Calculated properties

We ran evGW@r2SCAN on Bi3SbO2Te4 (Cm) (on the lattice of Bi3SbO2Se4) and found that its calculated E<sub>g</sub> is 0.78 eV.
We ran r2SCAN on Cs2PbCl2Br2 (I4/mmm) and found that its ΔE<sub>f</sub> is -1.85 eV atom⁻¹.
When Rh2Au3 (I4/mmm) is calculated with r2SCAN+rVV10, the density of states within about 0.2 eV of the Fermi energy is 0.830 states/eV per atom, the spin polarisation near the Fermi level is -48.53 % and the maximum spin magnetic moment on a single atom is 0.929 Bohr magnetons.
We ran PBEsol on Pb4S3Te (R3m) and found that its volume per atom is 32.3 Å3/atom.
When ordered HgSe<sub>0.25</sub>Te<sub>0.75</sub> (R3m) is calculated with PET-OMAD-S (machine-learned potential), the lowest zone-center optical phonon frequency (negative if imaginary) is 13.40 cm^-1.
We ran PET-OMAD-S (machine-learned potential) on In<sub>3</sub>BN<sub>2</sub>P<sub>2</sub> (P-4m2) (biaxial ε<sub>∥</sub> = -1.5%, (001) plane) and found that its lowest zone-center optical phonon frequency (negative if imaginary) is 71.25 cm^-1.
When La<sub>4</sub>AlPt<sub>3</sub>Ge<sub>4</sub> (C2) is calculated with HSE06, the calculated E<sub>g</sub> is 0.00 eV.
We ran r2SCAN on Sr2Ru2NiIrAs4 (C222) and found that its calculated E<sub>g</sub> is 0.00 eV.
When Y2IrRh (Fm-3m) is calculated with PBEsol+DMFT, the calculated E<sub>g</sub> is 0.00 eV.
We ran B1WC on ordered Ga<sub>0.25</sub>Al<sub>0.75</sub>As<sub>0.75</sub>Sb<sub>0.25</sub> (P3m1) (biaxial ε<sub>∥</sub> = +1.2%, (0001) plane) and found that its volume per atom is 24.4 Å3/atom.
We ran PBEsol on Ni<sub>3</sub>In<sub>2</sub>Se<sub>2</sub> (R-3m) (biaxial ε<sub>∥</sub> = -2.25%, (11-20) plane) and found that its lowest zone-center optical phonon frequency (negative if imaginary) is 84.22 cm^-1.
When ordered Hf<sub>0.5</sub>Zr<sub>1.5</sub>Sb (P1) is calculated with MACE-MPA-0 (machine-learned potential), the G<sub>H</sub> is 41.71 GPa, the E<sub>VRH</sub> is 111.7 GPa, the ω<sub>max</sub>(Γ) of the simulation cell is 220.4 cm^-1, the energy relative to the composition-weighted average of Zr<sub>2</sub>Sb and Hf<sub>2</sub>Sb in their I4/mmm forms is 1.896 meV atom⁻¹, the Hill-averaged Poisson ratio is 0.339 and the aggregate compressional wave velocity V<sub>P</sub> is 4.463 km/s.
We ran rVV10 on ordered ZrS<sub>1.5</sub>Te<sub>0.5</sub> (P3m1) and found that its ΔE<sub>f</sub> is -1.48 eV atom⁻¹.
We ran HSE06 on ordered Cd<sub>0.25</sub>Zn<sub>0.75</sub>S<sub>0.75</sub>Te<sub>0.25</sub> (P3m1) (under uniaxial strain of +0.75% in the [1-100] direction) and found that its calculated smallest direct gap is 1.110 eV, its E(ε) − E(0) is 0.288 meV atom⁻¹ and its uniaxial stress (tension positive) is 0.526 GPa.
We ran HSE06 on beta-Si<sub>3</sub>N<sub>4</sub> (biaxial ε<sub>∥</sub> = +1%, (0001) plane) and found that its calculated E<sub>g</sub> is 5.93 eV. When unstrained Si3N4 (amorphous) is measured, the band gap is 5.0 eV (298 K).
When ordered Ga<sub>0.2</sub>Al<sub>0.8</sub>N (I-4) (under an applied pressure of 2.5 GPa) is calculated with HSE06, the calculated smallest direct gap is 4.958 eV.